* SnTaO$_3$ [C2], In$_{\mathrm{Sn}}$ (site 2 of 2), on 1 of 6 sublattice sites: DFT-PBEsol (remark: doubtful: the moment doesn't fit the electron count, so bands are partly filled on this k-mesh) net spin moment of the cell 0.559 μB, largest spin moment on one atom 0.024 μB
* Cs$_2$CaSe$_2$ [C2/c], As$_{\mathrm{Se}}$, on 1 of 12 sublattice sites: DFT-r2SCAN net spin moment of the cell 1 μB
* Hf3TiO8 [Pm], P substituting for O (site 4 of 8), 1 in 32: DFT-r2SCAN net spin moment of the cell 1 μB, largest spin moment on one atom 0.355 μB
* CsLi$_2$YBr$_6$ [P1], neutral V$_{\mathrm{Br}}$ (site 4 of 6), 30-atom simulation cell: DFT-PBEsol net spin moment of the cell 1 μB, largest spin moment on one atom 0.220 μB
* CaMn$_2$NAs [Cmcm], neutral Mn$_{\mathrm{Ca}}$, 30-atom simulation cell: DFT-r2SCAN net spin moment of the cell 5 μB, largest spin moment on one atom 4.101 μB
* Zr$_3$GeO$_8$ [I-42m], Ag$_{\mathrm{Zr}}$ (8-fold site), on 1 of 6 sublattice sites: optB88-vdW net spin moment of the cell 1 μB, largest spin moment on one atom 0.225 μB
* sphalerite ZnTe, Ge$_{\mathrm{Te}}$, on 1 of 16 sublattice sites: DFT-PBEsol (remark: doubtful) net spin moment of the cell 0.207 μB, largest spin moment on one atom 0.029 μB
* SrLu$_2$O$_4$ [Fddd], K$_{\mathrm{Sr}}$, on 1 of 4 sublattice sites: DFT-r2SCAN net spin moment of the cell 1 μB, largest spin moment on one atom 0.129 μB
* theta-Al$_2$O$_3$, W$_{\mathrm{Al}}$ (4-fold site), on 1 of 12 sublattice sites: OFR2 net spin moment of the cell 3 μB, largest spin moment on one atom 2.200 μB
* Rb$_3$MgH$_5$ [I4/mcm], Au$_{\mathrm{Mg}}$, on 1 of 4 sublattice sites: DFT-r2SCAN net spin moment of the cell 1 μB, largest spin moment on one atom 0.113 μB
* Ni$_2$V$_2$O$_7$ [C2/m], N$_{\mathrm{O}}$ (2-fold site), on 1 of 21 sublattice sites: DFT (LDA) (remark: doubtful: the moment doesn't fit the electron count, so bands are partly filled on this k-mesh) net spin moment of the cell 11.38 μB, largest spin moment on one atom 1.495 μB
* K$_4$CdBr$_6$ [R-3c], neutral V$_{\mathrm{Br}}$, 44-atom simulation cell: DFT-PBEsol net spin moment of the cell 1 μB, largest spin moment on one atom 0.289 μB
* wurtz-kesterite Cu$_2$ZnSiS$_4$, Bi$_{\mathrm{Si}}$, on 1 of 4 sublattice sites: AM05 (remark: doubtful: the moment doesn't fit the electron count, so bands are partly filled on this k-mesh) net spin moment of the cell 0.677 μB, largest spin moment on one atom 0.095 μB
* Zn8SeTe7 [P3m1], neutral Zn vacancy (site 3 of 8), 48-atom cell: N12 (remark: doubtful: the moment doesn't fit the electron count, so bands are partly filled on this k-mesh) net spin moment of the cell 1.105 μB, largest spin moment on one atom 0.154 μB
* Ba2CuBiO6 [I4/mmm], Cd substituting for Cu, 1 in 4: DFT-r2SCAN (remark: doubtful) net spin moment of the cell 0.057 μB, largest spin moment on one atom 0.017 μB
* Mg$_2$GaHg$_5$Te$_8$ [I-42m], two solute atoms far from each other: DFT-HSE06 (remark: doubtful) net spin moment of the cell 0.000 μB, largest spin moment on one atom 0.000 μB
* Hf3Sn2S3Se7 [P3m1], Cl substituting for S (site 2 of 3), 1 in 9: BEEF-vdW (remark: doubtful) net spin moment of the cell 0.486 μB, largest spin moment on one atom 0.100 μB
* HMnOCl [Cmc2$_1$], neutral V$_{\mathrm{Mn}}$, 32-atom simulation cell: BEEF-vdW net spin moment of the cell 5.005 μB, largest spin moment on one atom 4.498 μB
* dolomite-type CaCoC$_2$O$_6$, P$_{\mathrm{O}}$, on 1 of 24 sublattice sites: DFT-r2SCAN net spin moment of the cell 11 μB, largest spin moment on one atom 2.677 μB
* stannite Cu2CdGeSe4 [I-42m], Ru substituting for Cu, 6.25% Ru: DFT-PBEsol (remark: doubtful: the moment doesn't fit the electron count, so bands are partly filled on this k-mesh) net spin moment of the cell 2.273 μB, largest spin moment on one atom 1.138 μB
* Sr$_3$Al$_2$As$_4$ [C2/c], Pb$_{\mathrm{Al}}$, on 1 of 8 sublattice sites: MS-PBEl net spin moment of the cell 0.997 μB, largest spin moment on one atom 0.105 μB
* Ca2VO3 [Immm], neutral V vacancy, 36-atom cell: r²SCAN+D3(BJ) net spin moment of the cell 1 μB, largest spin moment on one atom 2.344 μB
* β-GaSe, Fe$_{\mathrm{Ga}}$, on 1 of 16 sublattice sites: DFT (LDA) (remark: doubtful: the moment doesn't fit the electron count, so bands are partly filled on this k-mesh) net spin moment of the cell 3.542 μB, largest spin moment on one atom 3.096 μB
* ordered HfSnS$_{2.5}$Se$_{1.5}$ [P3m1], Al$_{\mathrm{Sn}}$ (next to 3 S and 3 Se), on 1 of 6 sublattice sites: DFT-r2SCAN (remark: doubtful) net spin moment of the cell 0.228 μB, largest spin moment on one atom 0.034 μB
* GaAlNP [Pmn2$_1$], Mn$_{\mathrm{Al}}$, 25% Mn doping: rSCAN net spin moment of the cell 4 μB, largest spin moment on one atom 3.667 μB
* α-K$_2$ZnBr$_4$ [P2$_1$/m], Cu$_{\mathrm{Zn}}$, 12.5% Cu doping: DFT-r2SCAN net spin moment of the cell 1 μB, largest spin moment on one atom 0.517 μB
* RbTlI$_2$ [R-3m], Cd$_{\mathrm{Tl}}$, on 1 of 7 sublattice sites: mBEEF net spin moment of the cell 0.993 μB, largest spin moment on one atom 0.360 μB
* Sr$_3$GeO$_5$ [P-43m], Bi$_{\mathrm{Ge}}$, on 1 of 4 sublattice sites: DFT-PBEsol net spin moment of the cell 1 μB, largest spin moment on one atom 0.168 μB
* LiTi$_3$O$_6$ [R3], neutral V$_{\mathrm{Ti}}$ (site 2 of 3), 40-atom simulation cell: DFT (LDA) net spin moment of the cell 0.003 μB, largest spin moment on one atom 0.000 μB
* Pb2CoTeO6 [C2/m], Ga substituting for Co, 1 in 4: DFT (LDA) (remark: doubtful: the moment doesn't fit the electron count, so bands are partly filled on this k-mesh) net spin moment of the cell 8.312 μB, largest spin moment on one atom 2.373 μB
* SiCl2 [Pnma], Bi substituting for Si, 1 in 8: r²SCAN+rVV10 (remark: doubtful) net spin moment of the cell 0.321 μB, largest spin moment on one atom 0.027 μB
* NiBiAsO$_5$ [P-1], neutral Ni$_{\mathrm{As}}$, 32-atom simulation cell: DFT-PBEsol net spin moment of the cell 9 μB, largest spin moment on one atom 1.472 μB